First-principles data

Within HSE06 on r²SCAN geometries, Pmc21 MgZnO₂ doped with 1.3×10^21 cm^-3 H on O sites (3.12% substitution) (ordered alloy, periodic array of neutral dopants, site beside 2 Mg and 2 Zn, at the undoped r2SCAN lattice, site symmetry m, no spin-orbit coupling) (remark: this method missed its lab check; another form is close in energy, and other methods may prefer it) is found to have an absorption-edge blueshift of the pristine host in the rigid-band approximation (RBA) at equivalent electron doping of 1.117 eV, an optical mass for the same number of electrons added to the frozen bands of the undoped host of 0.488 m_0 and an unscreened plasma energy of the undoped host in the rigid-band approximation at the same electron concentration of 1.93 eV. Within DFT-r2SCAN, crystalline GaAlAs₂ (P-4m2) with 3.4×10²⁰ cm⁻³ of Be impurities at 3.12% Al-site occupancy (non-SOC calculation, ordered alloy host at its undoped r2SCAN lattice constants, periodic neutral impurity array) (remark: the same calculation in HSE06 missed its lab check) is found to have an increase in the optical gap ΔEg,opt of 0.149 eV, a hole optical effective mass of 0.472 m_0 and a plasma energy Ep without background dielectric screening of 1.00 eV. Within DFT-r2SCAN, heavily chlorine-doped ZnTe (F-43m, 1.1×10²¹ dopant atoms/cm³ on 6.25% of the tellurium sites) (periodically arranged neutral impurities, cell dimensions from r2SCAN+rVV10 for the undoped crystal, no spin-orbit interaction) (remark: the same calculation in HSE06 missed its lab check) is found to have an absorption-edge blueshift of the pristine host in the rigid-band approximation (RBA) at equivalent electron doping of 0.777 eV, an optical mass for the same number of electrons added to the frozen bands of the undoped host of 0.283 m_0 and an unscreened plasma energy of the undoped host in the rigid-band approximation at the same electron concentration of 2.33 eV. bulk ZnSe (F-43m) in which 1.56% of the zinc sites are occupied by aluminum (impurity density 3.4×10²⁰ cm⁻³) (regularly spaced neutral dopants, constrained to the pristine r2SCAN cell, no SO coupling) was studied in TASK on r²SCAN geometries (remark: the same calculation in HSE06 missed its lab check), where its absorption-edge blueshift of the pristine host in the rigid-band approximation (RBA) at equivalent electron doping equals 0.845 eV, its optical mass for the same number of electrons added to the frozen bands of the undoped host equals 0.321 m_0 and its unscreened plasma energy of the undoped host in the rigid-band approximation at the same electron concentration equals 1.22 eV. Within TASK on r²SCAN geometries, bulk GaAs (F-43m) in which 1.56% of the gallium sites are occupied by calcium (impurity density 3.4×10²⁰ cm⁻³) (regularly spaced neutral dopants, constrained to the pristine r2SCAN cell, no SO coupling) (remark: the same calculation in HSE06 missed its lab check) is found to have an increase in the optical gap ΔEg,opt of 0.223 eV, a hole optical effective mass of 0.530 m_0 and a plasma energy Ep without background dielectric screening of 0.945 eV. Within LAK on r²SCAN geometries, bulk InSb (F-43m) in which 6.25% of the indium sites are occupied by magnesium (impurity density 9.0×10²⁰ cm⁻³) (periodically arranged neutral impurities, cell dimensions from r2SCAN+rVV10 for the undoped crystal, no spin-orbit interaction) (remark: the same calculation in HSE06 missed its lab check) is found to have an increase in the optical gap ΔEg,opt of 0.710 eV, a hole optical effective mass of 0.425 m_0 and a plasma energy Ep without background dielectric screening of 1.71 eV. Within TASK on r²SCAN geometries, InSb (F-43m) with Ge on 3.12% of the Sb sites (4.5×10²⁰ cm⁻³) (periodic array of neutral dopants, at the undoped r2SCAN+rVV10 lattice, no spin-orbit coupling) (remark: the same calculation in HSE06 missed its lab check) is found to have a shift of the absorption onset to higher energy on adding as many holes to the rigid bands of the undoped host of 0.407 eV, an optical m* (undoped host, RBA, same hole density p) of 0.362 m_0 and an unscreened plasma energy of the undoped host in the rigid-band approximation at the same hole concentration of 1.31 eV. Within LAK on r²SCAN geometries, heavily nitrogen-doped ZnSe (F-43m, 1.4×10²¹ dopant atoms/cm³ on 6.25% of the selenium sites) (regularly spaced neutral dopants, constrained to the pristine r2SCAN cell, no SO coupling) (remark: the same calculation in HSE06 missed its lab check) is found to have an increase in the optical gap ΔEg,opt of 0.093 eV, a hole optical effective mass of 0.798 m_0 and a plasma energy Ep without background dielectric screening of 1.54 eV.